Calculated properties

Calculations on a (010) slab of orthorhombic Ca$_6$Pd$_5$Ag (Cmmm, no. 65) (22.3 Å film) with HSE (remark: doubtful: it includes the strain energy of another functional's geometry) yield an E$_{surf}$ of 0.70 J m⁻².
With r²SCAN, we obtain for a neutral vacant sulfur site in rhombohedral NiTeS$_2$ (R-3m, no. 166) (28-atom cell) a mean outward relaxation of the nearest neighbours around the defect of -0.047 Å and a maximum change in position of a host atom of 0.745 Å.
With optB86b-vdW, we obtain for hexagonal Ti$_6$Sn$_2$Pt (P-62m, no. 189) a calculated band-gap energy of 0.00 eV.
Calculations on Co6Pd2Ni (C2/m) with GGA-PBEsol yield an average distance between Pd and its 12 nearest neighbours of 2.565 Å.
With r²SCAN, we obtain for a (100) slab of monoclinic Ca$_2$Zr$_3$O$_8$ (C2/m, no. 12) (15.7 Å film) an average nearest-neighbour interatomic distance of 2.110 Å, a slab thickness between the outermost nuclei of 14.35 Å and a shortest interatomic contact of 2.047 Å.
Calculations on triclinic Na$_2$Pb$_2$S$_3$ (P-1, no. 2) with r²SCAN yield a calculated largest energy gap near the Fermi level of 1.490 eV and a calculated HOMO-LUMO energy gap ΔE$_{HL}$ of 1.490 eV.
Calculations on a neutral selenium-on-tantalum antisite defect in trigonal Hf$_2$TaS$_4$Se$_2$ (P3m1, no. 156) (36-atom cell, from the pure elements) with HSE (remark: doubtful: it includes the strain energy of another functional's geometry) yield an E$_f$ of 3.71 eV.
Calculations on cubic NaAg$_3$S$_2$ (Fd-3m, no. 227) with HSE yield an enthalpy of formation of -0.44 eV/atom.
With PBEsol+DMFT, we obtain for Y2Co2Ga (P4/mbm) a long-time d-shell moment in the paramagnet (maximum over sites) of 0.371 Bohr magnetons and a maximum short-time (τ = 0) d-shell moment of 1.464 Bohr magnetons.
Calculations on a gallium-for-tin substitution in cubic V$_6$SnGe (Pm-3, no. 200) (1 in 4) with rVV10 (remark: doubtful: it includes the strain energy of another functional's geometry) yield an energy of substitution of -0.67 eV.
Calculations on a neutral vacant fluorine site in tetragonal YBiO$_2$F$_2$ (P-4m2, no. 115) (24-atom cell, from the pure elements) with DFT-LDA (remark: doubtful: it includes the strain energy of another functional's geometry) yield an E$_f$ of 5.53 eV.
Calculations on monoclinic Al$_2$Si$_2$SO$_5$ (Cm, no. 8) with GGA-PBEsol yield an enthalpy of formation of -2.38 eV/atom.
With B3PW91, we obtain for orthorhombic SrBi$_2$S$_4$ (Cmcm, no. 63) a calculated largest energy gap near the Fermi level of 2.011 eV and a calculated HOMO-LUMO energy gap ΔE$_{HL}$ of 2.011 eV.
Calculations on a (010) slab of triclinic BaCu$_2$Sb$_2$Se$_6$ (P-1, no. 2) (20.4 Å film) with DFT-LDA yield a calculated band-gap energy of 0.51 eV.
Calculations on the (100) surface of Rh8In (I4/mmm) (8.1 Å film) with WC yield an average DOS within approximately ±0.2 eV of the Fermi level of 1.810 states/eV per atom.
Calculations on a bismuth-for-silver substitution in wurtzite-stannite Ag$_2$HgSnSe$_4$ (1 in 8) with optB86b-vdW (remark: doubtful: it includes the strain energy of another functional's geometry) yield an energy of substitution of 0.45 eV.